Calculated properties

- rock-salt SrSe [Fm-3m]: HSE06, on the structure from r2SCAN, of the electrons alone, at long wavelengths n (HSE06) 2.154, birefringence Δn calculated with HSE06 0.000 [experiment: refractive index = 2.22 (at 589 nm)]